Calculated properties

According to transition-state theory on r2SCAN+rVV10, tris(acetylacetonato)rhodium adsorbed on a full inhibitor layer of (dimethylamino)trimethylsilane (bound by SiMe3(NMe2) → SiC5H14N* + ½ H2; 1.9 per nm²), less one molecule per cell, on clean (0001) surface of ruthenium (in-plane cell area 1.57 nm², pressure of the gas 10 Pa) (remark: not checked against measurements; with estimated vibrations) has a log10 of the equilibrium fractional coverage by the intact molecule at 250 °C, ignoring reactions of 0.0.